Simulation summary

ordered SrHf₀.₅Ti₀.₅O₃ in Fm-3m, +0.8% (001) biaxial strain / GGA-PBEsol / CBM effective mass 0.61 m_e
Al₂SiO₅ in Pnnm, +4.5% [001] uniaxial strain / PW91 / CBM effective mass 0.53 m_e
ordered Ga₀.₂In₀.₈P in Imm2, pressure: 0.5 GPa / GGA-PBEsol / CBM effective mass 0.06 m_e
Cs₂SnPbCl₃Br₃ in Pm, pressure: 4.5 GPa / LAK / CBM effective mass 0.26 m_e